Calculated properties

Within optPBE-vdW, a neutral Pt vacancy (site 2 of 4) in tetragonal Pt9CrNb2 [P4/mmm] (24-atom cell, chemical potentials of the pure elements) (remark: doubtful: it includes the strain energy of another functional's geometry) is found to have an E_f of 1.5 eV.
a (010)-oriented orthorhombic AlGa2PAs2 surface [Imm2] (slab thickness = 5.9 Å) was studied in vdW-DF2 (remark: doubtful: it includes the strain energy of another functional's geometry), where its γ_surf equals 0.7 J m-2.
Within DFT (r2SCAN), cubic ordered PtSe0.25S0.75 [Pm-3m] is found to have a Debye temperature (elastic) of 240.5 K.
orthorhombic Ca2HFBrCl [I212121] was studied in MVS (remark: doubtful), where its hole eff. mass (directional harmonic avg.) equals 1.553 m_e.
Ti-site Mn in tetragonal lead titanium oxide [P4mm] (site fraction 1/8) was studied in DFT (r2SCAN), where its substitutional energy equals 4.5 eV.
Al-site Co in tetragonal AlPt3 [P4/mbm] (site fraction 1/8) was studied in hybrid DFT (HSE06) (remark: doubtful), where its cell spin magnetic moment equals 3.08 μ_B.
Within GW (G₀W₀@r2SCAN), orthorhombic ordered In0.2Al0.8Sb [Imm2] is found to have a median of the optical transition energies of 4.165 eV.
a (110)-oriented cubic GaIrFeTi surface [F-43m] (slab thickness = 10.5 Å) was studied in DFT-PBEsol, where its work function φ equals 4.7 eV.